Simulation summary

r2SCAN gives Ti at the Σ17 (410)[001] symmetric tilt grain boundary in fcc Cu (substituting for Cu 2.2 Å from the boundary plane, one solute atom per 0.79 nm²) (remark: this method missed its lab check) a segregation energy from a substitutional site in bulk Cu (negative if bound) of -0.11 eV.